crystal  space group  method  result
La4SnP  P4/mmm, no. 123  GGA-PBEsol  bulk modulus 54 GPa
Y2PdAg  P4/mmm  PET-OMat-S (machine-learned potential)  formation energy -0.61 eV/atom